At the r2SCAN+rVV10 level, the reaction C10H23Si* + H2O → C10H24OSi + H* at a full inhibitor layer of (dimethylamino)dimethyl(octyl)silane (bound by SiMe2(nOct)(NMe2) + H* → SiC10H23* + C2H7N; 2.8 per nm²) on a-SiO₂ slab with 4.1 surface OH per nm² (1.45 nm² cell) (remark: this method missed its lab check on layers' densities and losses; one patch of a glass that a learned potential made; the reference surface relaxed to a lower form; the slab has a lower form) shows an energy barrier with respect to the adsorbed state of 1.16 eV, a ΔE_TS (vs. separated reactants) of 0.76 eV, a reaction energy to the adsorbed products, relative to the separated reactants of -0.24 eV, a reaction energy including product desorption, relative to the separated reactants of 1.02 eV and a desorption energy of the gaseous by-product of 1.25 eV.
At the rev-vdW-DF2//r2SCAN+rVV10 level, (cyclopentadienyl)tris(dimethylamido)hafnium adsorbed on a full inhibitor layer of butyltrihydroxysilane (bound by Si(nBu)(OH)3 → SiC4H11O3* + ½ H2; 5.4 per nm²), less one molecule per cell, on Cu (111), bare (1.48 nm² cell) (remark: not checked against measurements; the reference layer relaxed to a lower form) shows a molecular adsorption energy (negative if bound) of -0.50 eV.
At the HSE06-D3(BJ)//r2SCAN+rVV10 level, the reaction Ru(tmm)(CO)3 → Ru(tmm)(CO)2* + CO (Ru(tmm)(CO)3 = tricarbonyl(trimethylenemethane)ruthenium) at a full inhibitor layer of butanethiol (bound by BuSH + F* → C4H9S* + HF; 4.2 per nm²) on non-crystalline HfO₂ with an areal fluorine density of 6.7 atoms nm⁻² (1.19 nm² cell) (remark: not checked against measurements; a surface atom is drawn up, over an unknown barrier; one patch of a glass that a learned potential made; the slab has a lower form) shows a reaction energy to the adsorbed products, relative to the separated reactants of 2.37 eV and a reaction energy including product desorption, relative to the separated reactants of 2.38 eV.
According to transition-state theory on r2SCAN+rVV10 (no better than guessing on published processes), the initial uptake of HfCl4 with no inhibitor on bare Cu(111) versus dried amorphous SiO2, with strained, exposed Si and 1.4 free OH per nm² (precursor at 10 Pa) (remark: this method missed its lab check on sticking probabilities; first steps on ideal surfaces, not a film's selectivity; one patch of a glass that a learned potential made; the limits are for a further step that takes 1 s or no time; the slab has a lower form; this approach missed its lab check on selectivity; uptake on dried SiO2 may be too high) has a lower limit of log10 of the uptake rate on Cu(111) over that on dried SiO2 (150 °C) of -3.0, a lower limit of log10 of the uptake rate on Cu(111) over that on dried SiO2 (250 °C) of -5.5, a lower limit of log10 of the uptake rate on Cu(111) over that on dried SiO2 (350 °C) of -7.2, a upper limit of log10 of the uptake rate on Cu(111) over that on dried SiO2 (150 °C) of 0.0, a upper limit of log10 of the uptake rate on Cu(111) over that on dried SiO2 (250 °C) of 0.0 and a upper limit of log10 of the uptake rate on Cu(111) over that on dried SiO2 (350 °C) of 0.0.
At the rev-vdW-DF2//r2SCAN+rVV10 level, the reaction SiH(NMe2)3 → Si(NMe2)3* + H* (SiH(NMe2)3 = tris(dimethylamino)silane) at a full inhibitor layer of aniline (bound by aniline → C6H6N* + ½ H2; 2.7 per nm²), less one molecule per cell, on bare W(110) (1.48 nm² cell) (remark: not checked against measurements) shows a ΔE_TS (vs. separated reactants) of -0.36 eV, an energy barrier with respect to the adsorbed state of 0.57 eV and a reaction energy to the adsorbed products, relative to the separated reactants of -0.77 eV.
At the transition-state theory on HSE06-D3(BJ)//r2SCAN+rVV10 level, the reaction RuCp2 → Ru(C5H5)* + C5H5* (RuCp2 = bis(cyclopentadienyl)ruthenium) on (0001) facet of wurtzite-type ZnO bearing 5.6 bridging hydroxyl (OH) groups per square nanometer (1.08 nm² cell, gas at 10 Pa) (remark: r2SCAN+rVV10 missed its lab check on sticking probabilities; from a constrained structure, not a true saddle; the polar slab has an unscreened field; with estimated vibrations) shows a log10 of the forward rate constant from the adsorbed state (s⁻¹) at 250 °C of -1.5.
According to transition-state theory on HSE06-D3(BJ)//r2SCAN+rVV10, the reaction butanal → butanal* (bound by its C and its O, with one of the surface's OH pulled off it and onto the C in the product's settled form) on amorphous Al2O3 with 7.2 OH per nm² (1.11 nm² cell, gas at 10 Pa) (remark: r2SCAN+rVV10 missed its lab check on sticking probabilities; includes a surface proton's move; one patch of a glass that a learned potential made; the slab has a lower form) has an Arrhenius parameter E_a for the rate constant from the adsorbed state at 250 °C of 1.40 eV, a log10 of the forward rate constant from the adsorbed state (s⁻¹) at 250 °C of -1.8 and a log10(r_fwd / s⁻¹) per site at 250 °C, reverse reaction neglected of -5.5.
At the rev-vdW-DF2//r2SCAN+rVV10 level, the reaction [O]* + MoO2Cl2 → Cl* + [O]MoO2Cl* at a full inhibitor layer of acetic acid (bound by AcOH → C2H3O* + O* + ½ H2; 3.9 per nm²) on Mo (110), bare (1.54 nm² cell) (remark: not checked against measurements; what leaves is a radical) shows a reaction energy including product desorption, relative to the separated reactants of 3.74 eV.